DFT results

transition-state theory on rev-vdW-DF2//r2SCAN+rVV10 (no better than guessing on published processes) run on bare Mo(110) as against amorphous SiO2 with 4.1 × 10¹⁴ OH/cm², initial uptake of (cyclopentadienyl)trimethoxohafnium with no inhibitor, precursor gas at 10 Pa (remark: this method missed its lab check on sticking probabilities; first steps on ideal surfaces, not a film's selectivity; one patch of a glass that a learned potential made; the slab has a lower form; this approach missed its lab check on selectivity; uptake on Mo(110) may be too high) finished: log10 of the uptake rate on Mo(110) over that on SiO2 (150 °C) = 0.0, log10 of the uptake rate on Mo(110) over that on SiO2 (250 °C) = 0.3, log10 of the uptake rate on Mo(110) over that on SiO2 (350 °C) = 1.6